DFT results

Formula & Space group & System & Functional & Result \\
\hline
Mn1 O4 Ti1 & Pmc2$_1$ & - & r2SCAN+U & largest atomic moment 2.66 μB; magnetisation 0.54 T; lead of parallel spins over the best other order 1.5 meV per magnetic atom \\
Li1 S1 Tl1 & P4/nmm & temperature: 900, bands: hse06, carriers: electrons, doping: 19 & perturbation theory (r2SCAN) & electronic permittivity, as AMSET was given it 7.0 \\
Co1 In1 Ru3 Sc3 & R$\bar{3}$m & gap: HSE06, wavelength: 365, period: 100, width: 30, height: 150 & Meep, on r2SCAN & wire-grid extinction ratio at 365 nm 40.5 dB; wire-grid transmittance at 365 nm 63 % \\
Rh1 Si1 Zr1 & P$\bar{6}$2m & spin-orbit: if heavy & isotropic Eliashberg theory in r2SCAN & superconducting temperature by isotropic Eliashberg theory in r2SCAN, with any correction for spin-orbit coupling 3.1 K \\